1. LiYbAlF6 (P-31c), electrons: HSE06 + spin-orbit coupling Seebeck coefficient at 900 K (doping 1e+18 per cm³) -562 μV/K, Seebeck coefficient at 900 K (doping 1e+19 per cm³) -365 μV/K, Seebeck coefficient at 900 K (doping 1e+20 per cm³) -180 μV/K